First-principles data

When Ru3Rh4Co7 (P3m1, #156) is calculated with PBEsol+DMFT, the largest persistent d-electron local moment in the paramagnet is 0.979 Bohr magnetons and the maximum instantaneous local moment of a d shell is 1.713 Bohr magnetons. When Ir substituting for Pt (site 3 of 4) in Mg2RuPt9 (P4/mmm) (1 in 18) is calculated with optB86b-vdW (remark: doubtful: it includes the strain energy of another functional's geometry), the substitution energy E_sub is 0.70 eV. We ran DFT-r2SCAN on a Ba atom occupying a Sr lattice site (Ba(Sr)) in tetragonal strontium titanate (I4/mcm, #140) (1/8 substitution) and found that its substitution energy E_sub is 0.30 eV. When AgAuB2O4 (C2, #5) is calculated with DFT-r2SCAN, the calculated band-gap energy is 2.38 eV. When keatite (SiO2) (P43212) is calculated with SevenNet-0+D3(BJ) (machine-learned potential) (remark: doubtful: it relaxed to a cell whose proportions differ from the given one's by over 8%), the E_form is -2.85 eV atom⁻¹. In experiments on SiO2 (α quartz, P3121), the formation enthalpy is -911 kJ/mol (298.15 K). We ran DFT-HSE06 on CsRbCaH4 (Cmcm, #63) and found that its volume per atom is 22.5 A^3/atom. When the TiVS3 (100) surface (P21/m, #11) (slab thickness = 11.4 Å) is calculated with DFT-PBEsol, the N(E) within ~0.2 eV of EF is 0.601 states/eV per atom, the spin polarization near the Fermi level is 14.72 % and the maximum atom-resolved spin moment is 0.881 Bohr magnetons. When Mn substituting for Mg (next to 12 Mg) in Mg7Sb (Fm-3m) (1 in 28) is calculated with DFT-r2SCAN, the N(E) within ~0.4 eV of EF is 0.386 states/eV per atom, the spin polarization near the Fermi level is -7.55 %, the total spin moment per cell is 3.905 Bohr magnetons and the maximum atom-resolved spin moment is 4.119 Bohr magnetons. We ran AM05 on MnAl (manganese aluminum) (I41/amd, #141) and found that its magnetic moment per atom is 1.30 μB per atom. When Hf3TaRh2 (P4/mmm) is calculated with DFT-PBEsol, the volume per atom is 17.7 A^3/atom. We ran DFT-HSE06 on AgAl3P2Te2 (P-4m2, #115) and found that its unit-cell parameter a is 4.049 Å, its length of lattice vector c is 12.30 Å, its D_calc is 4.167 g/cm³, its average nearest-neighbor distance is 2.503 Å and its average distance from P to its 4 nearest neighbors is 2.410 Å. We ran DFT-r2SCAN on Bi substituting for Co in C15 NbCo2 (Fd-3m) (1 in 16) and found that its N(E) within ~0.4 eV of EF is 1.347 states/eV per atom.